Calculated properties

Ba on Hf's site next to F on O's site in monoclinic HfO2 (P21/c) (on the O site with 3 Hf neighbours at a mean 2.08 Å, net spin 0 μB at charge +1 and 1 μB at charge 0) was studied in r2SCAN (remark: one charge is never the lowest (negative U); the carrier changes its orbital on the way; the host also self-traps holes; from an extrapolated curve; such barriers missed their lab check, and real ones can be far lower), where its ΔEb for hole capture, q = 0 (classical, from potential energy curves along the configuration coordinate) equals 0.64 eV and its Marcus barrier for hole capture in charge state 0 equals 0.73 eV.